DFT results

Calculations on Ba3Au4Zn2 (space group C2/m) with r²SCAN yield a closest Au–Zn contact distance of 2.61 Å and a closest Ba–Au contact distance of 3.41 Å. Calculations on RbSrPO4 (space group P21/m) with r²SCAN yield a closest P–O contact distance of 1.54 Å, a closest Sr–O contact distance of 2.51 Å and a closest Rb–O contact distance of 2.94 Å. Calculations on RhMg2Sc (space group Cmcm, orthorhombic) with r²SCAN yield a closest Sc–Rh contact distance of 2.65 Å and a closest Mg–Rh contact distance of 2.71 Å. With r2SCAN+rVV10, we obtain for C6H5NO7PbS (space group P-1, triclinic) a closest H–O contact distance of 0.98 Å, a closest H–C contact distance of 1.08 Å, a closest N–O contact distance of 1.23 Å, a closest C–O contact distance of 1.31 Å, a shortest C–C distance of 1.37 Å and a closest O–S contact distance of 1.45 Å. Calculations on CoBiLiF6 (space group P-31c, trigonal) with r2SCAN+U yield a closest Li–F contact distance of 2.02 Å, a closest Co–F contact distance of 2.03 Å and a closest Bi–F contact distance of 2.28 Å. With r²SCAN, we obtain for GaIr2Mg3Ca2 (space group Cm, monoclinic) a closest Ir–Ga contact distance of 2.55 Å, a closest Mg–Ir contact distance of 2.64 Å and a closest Ca–Ir contact distance of 2.93 Å. Calculations on NpRb2CsO5 (space group Immm, orthorhombic) with r²SCAN yield a closest Np–O contact distance of 1.95 Å, a closest Rb–O contact distance of 2.86 Å and a closest Cs–O contact distance of 3.25 Å. With r²SCAN, we obtain for PtBaO2 (space group Cmcm, orthorhombic) a closest Pt–O contact distance of 2.05 Å and a closest Ba–O contact distance of 2.67 Å. Calculations on Zn3La2Ge6 (space group Cmcm, orthorhombic) with r²SCAN yield a shortest Ge–Ge distance of 2.47 Å, a closest Zn–Ge contact distance of 2.57 Å and a closest La–Ge contact distance of 3.18 Å. With r²SCAN, we obtain for InPt7Ca2P3 (space group I-4m2, tetragonal) a closest Pt–P contact distance of 2.28 Å, a closest Pt–In contact distance of 2.86 Å and a closest Ca–P contact distance of 3.02 Å. Calculations on RuHCl5 (space group C2/c, monoclinic) with r2SCAN+rVV10 yield a closest H–Cl contact distance of 1.55 Å and a closest Ru–Cl contact distance of 2.25 Å. With r²SCAN, we obtain for Sn6V6Ti (space group P6/mmm, hexagonal) a shortest V–V distance of 2.70 Å, a closest V–Sn contact distance of 2.75 Å and a closest Ti–Sn contact distance of 2.82 Å. Calculations on SrSc4Ni5 (space group P4/mmm) with r²SCAN yield a closest Sc–Ni contact distance of 2.61 Å and a closest Sr–Ni contact distance of 3.20 Å. With r²SCAN, we obtain for InAg3F6 (space group P21/c, monoclinic) a closest In–F contact distance of 2.08 Å and a closest Ag–F contact distance of 2.40 Å. Calculations on Cu2BaLi2P2 (space group R-3m, rhombohedral) with r²SCAN yield a closest Cu–P contact distance of 2.37 Å, a closest Li–P contact distance of 2.57 Å and a closest Ba–P contact distance of 3.31 Å. Calculations on AcNa2RbI6 (space group R3, rhombohedral) with r2SCAN+rVV10 yield a closest Na–I contact distance of 3.15 Å, a closest Ac–I contact distance of 3.28 Å and a closest Rb–I contact distance of 3.54 Å. Calculations on technetium(IV) bromide (space group Pbca, orthorhombic) with r2SCAN+rVV10 yield a closest Tc–Br contact distance of 2.40 Å. With r²SCAN, we obtain for V2Mo3Ru (space group I41/amd) a shortest Mo–Mo distance of 2.63 Å, a closest V–Mo contact distance of 2.64 Å and a closest V–Ru contact distance of 2.66 Å. Calculations on In2Ca5As (space group I4/mcm, tetragonal) with r²SCAN yield a shortest In–In distance of 2.85 Å, a closest Ca–In contact distance of 3.09 Å and a closest Ca–As contact distance of 3.29 Å. With r²SCAN, we obtain for lanthanum dititanate (space group C2/m, monoclinic) a closest Ti–O contact distance of 1.81 Å and a closest La–O contact distance of 2.40 Å. Calculations on Ni10Ga6B (space group P-31m) with r²SCAN yield a closest Ni–B contact distance of 1.99 Å, a closest Ni–Ga contact distance of 2.39 Å and a shortest Ni–Ni distance of 2.41 Å. With r2SCAN+rVV10, we obtain for MoHS (space group P21/m, monoclinic) a closest Mo–H contact distance of 1.90 Å and a closest Mo–S contact distance of 2.36 Å. With r2SCAN+U, we obtain for K2CaCu6O18As4 (space group C2, monoclinic) a closest As–O contact distance of 1.67 Å, a closest Cu–O contact distance of 1.91 Å, a closest Ca–O contact distance of 2.29 Å and a closest K–O contact distance of 2.64 Å. With r²SCAN, we obtain for InY3N (space group P63/mmc, hexagonal) a closest Y–N contact distance of 2.39 Å and a closest Y–In contact distance of 3.38 Å.